1. gas-phase protolysis Hf(N(CH3)2)3Cp + HI → Hf(N(CH3)2)2CpI + HN(CH3)2: ωB97X-D3(BJ) entropy change of the reaction at 298 K and 1 bar 15.8 J/(mol K), ZPE correction to ΔH$_{rxn}$ 19.3 kJ mol⁻¹
2. reaction of WH$_2$(O)Cl$_2$ with H$_2$ to form WH$_3$(O)Cl and HCl in the gas phase: ωB97X-D3(BJ) entropy change of the reaction at 298 K and 1 bar 26.2 J/(mol K), ZPE correction to ΔH$_{rxn}$ 6.9 kJ mol⁻¹
3. insertion MoCl$_5$(g) + SiHCl(g) → Mo(SiHCl$_2$)Cl$_4$(g): ωB97X-D3(BJ) (remark: an atom bridges the metal and another atom in the product) entropy change of the reaction at 298 K and 1 bar -171.6 J/(mol K), ZPE correction to ΔH$_{rxn}$ 11.6 kJ mol⁻¹
4. insertion Al(CH$_3$)$_2$Cl(g) + SiHCl(g) → Al(SiHClCH$_3$)(CH$_3$)Cl(g): ωB97X-D3(BJ) entropy change of the reaction at 298 K and 1 bar -159.1 J/(mol K), ZPE correction to ΔH$_{rxn}$ 13.2 kJ mol⁻¹
5. the gas-phase oxidative addition RhH(PF3)3 + HI → RhH2I(PF3)3: ωB97X-D3(BJ) entropy change of the reaction at 298 K and 1 bar -169.2 J/(mol K), ZPE correction to ΔH$_{rxn}$ 14.2 kJ mol⁻¹
6. gas-phase reaction Ta(N(CH$_3$)$_2$)5 + BH$_3$ → TaH(N(CH$_3$)$_2$)4 + BH$_2$N(CH$_3$)$_2$: ωB97X-D3(BJ) entropy change of the reaction at 298 K and 1 bar 38.0 J/(mol K), ZPE correction to ΔH$_{rxn}$ 8.8 kJ mol⁻¹
7. gas-phase addition Mo((CH3)3CN)2Cl2 + H2O → Mo((CH3)3CNH)((CH3)3CN)(OH)Cl2: ωB97X-D3(BJ) entropy change of the reaction at 298 K and 1 bar -155.0 J/(mol K), ZPE correction to ΔH$_{rxn}$ 12.2 kJ mol⁻¹